Calculated properties

1. Pd1 Ru1 Sc2 in P4/mmm: optB88-vdW DOS near E_F (about ±0.2 eV) 0.331 states/eV per atom, average Fermi velocity 4.746 10⁵ m/s
2. Na3 Pd1 in I4/mmm: GGA-PBEsol DOS near E_F (about ±0.2 eV) 0.353 states/eV per atom, average Fermi velocity 6.585 10⁵ m/s
3. C2 N2 Ta1 Zr3 in R3̄m: GGA-PBEsol DOS near E_F (about ±0.2 eV) 0.300 states/eV per atom, G_Hill 186.6 GPa, isotropic Young's modulus in the Voigt–Reuss–Hill (VRH) scheme 457.4 GPa, C11 516.4 GPa, C12 137.6 GPa, C13 177.9 GPa
4. epsilon1-Cu₃Ge: GGA-PBEsol DOS near E_F (about ±0.2 eV) 0.277 states/eV per atom
5. Ge1 Si6 Sn1 in R3: HSE DOS near E_F (about ±0.2 eV) 0.073 states/eV per atom
6. Al1 Ir2 Ti1 in I4/mmm: DFT-LDA DOS near E_F (about ±0.2 eV) 0.246 states/eV per atom, average Fermi velocity 6.980 10⁵ m/s, G_Hill 133.2 GPa, isotropic Young's modulus in the Voigt–Reuss–Hill (VRH) scheme 343.0 GPa, C11 411.6 GPa, C12 209.7 GPa
7. Ag3 Ru1 in P6̄m2, in the unit cell of RuRh₃: HISS DOS near E_F (about ±0.2 eV) 0.326 states/eV per atom, near-E_F spin polarization -22.56 %
8. Rh1 V1 in Cmmm: HSE DOS near E_F (about ±0.2 eV) 0.259 states/eV per atom, average Fermi velocity 5.130 10⁵ m/s